{"compound": "AlSr", "system": "(10-10)-cut slab, with a thickness of about 12 Å", "method": "HISS+SOC", "work function [eV]": 2.67}
{"compound": "TaNbO5", "space_group": "P2/m", "system": "neutral Nb interstitial, 28-atom cell, from the pure elements", "method": "SCAN", "remark": "doubtful: it includes the strain energy of another functional's geometry", "formation energy [eV]": 1.10}
{"compound": "breyite (CaO3Si)", "space_group": "P-1", "system": "Sc on the Ca site (site 1 of 3), 1 out of 6", "method": "DFT (LDA)", "remark": "doubtful: it includes the strain energy of another functional's geometry", "substitution energy [eV]": 1.80}
{"compound": "tetragonal Ir4Ru5 (100)", "space_group": "I4/mmm", "system": "12.1 Å thick film", "method": "DFT-HSE06", "computed band gap [eV]": 0.00}
{"compound": "rhombohedral LaMg2Ni9", "space_group": "R-3m", "system": "neutral Mg vacancy, cell size N_atoms = 36", "method": "DFT-PBEsol", "density of states within about 0.4 eV of the Fermi level [states/eV per atom]": 1.178, "net spin moment of the cell [μB]": 0.001, "largest spin moment on one atom [μB]": 0.000}
{"compound": "MnCo5Ga2", "space_group": "I4/mmm", "system": "(100) surface, 8.0 Å film", "method": "PET-OMat-S (machine-learned potential)", "surface energy [J/m²]": 1.70}
{"compound": "rhombohedral Ba3CaNi", "space_group": "R-3m", "system": "Al on the Ni site, 1 out of 7", "method": "DFT-PBEsol", "lattice constant a [Å]": 8.632, "lattice constant c [Å]": 10.60, "mean distance from the doped site to its 6 nearest neighbours [Å]": 3.272, "change in volume per atom [%]": 3.290}
{"compound": "rhombohedral O3Sn2", "space_group": "R-3", "system": "freestanding sheet, 1-layer", "method": "r2SCAN+rVV10", "electron effective mass [electron masses]": 0.71}
{"compound": "tetragonal P2ScTi2Zr", "space_group": "I4mm", "system": "neutral Ti interstitial, cell size N_atoms = 30", "method": "mBEEF", "density of states within about 0.4 eV of the Fermi level [states/eV per atom]": 0.730}
{"compound": "InAl2NAs2", "space_group": "Cm", "system": "(010) surface, 3.7 Å film", "method": "DFT (LDA)", "ionization energy [eV]": 5.70}
{"compound": "orthorhombic CdS3Zn2 (100)", "space_group": "Imm2", "system": "7.7 Å thick film", "method": "DFT-r2SCAN", "ionization energy [eV]": 6.29}
{"compound": "tetragonal AuIn4Rh", "space_group": "P4/mmm", "method": "DFT-PBEsol", "volume [Å³ per atom]": 21.9}
{"compound": "cubic AlS8Ta4", "space_group": "F-43m", "method": "r2SCAN-L", "density of states within about 0.4 eV of the Fermi level [states/eV per atom]": 0.466}
{"compound": "monoclinic HgMgSe2 (010)", "space_group": "Cm", "system": "6.4 Å thick film", "method": "DFT-HSE06", "ionization energy [eV]": 6.25}
{"compound": "tetragonal Pd4Pt4Sn", "space_group": "I4/mmm", "method": "DFT-r2SCAN", "formation energy [eV per atom]": -0.20}
{"compound": "orthorhombic B2K3O6Y", "space_group": "Pnnm", "system": "Al on the B site, 12.5% Al-doped", "method": "DD-RSH-CAM", "computed widest gap near the Fermi level [eV]": 6.986, "computed gap between filled and empty levels [eV]": 6.986}